Simulation summary

TiSi$_2$ (titanium disilicide) (Fddd, no. 70), Br trapped at a vacancy of Ti by RPBE on rescaled r2SCAN geometries (remark: not checked against measurements) → log10 of the vacancy-to-host-atom ratio at which half of the bromine is trapped at 100 °C -35.5, log10 of the vacancy-to-host-atom ratio at which half of the bromine is trapped at 400 °C -20.0, log10 of the vacancy-to-host-atom ratio at which half of the bromine is trapped at 800 °C -12.9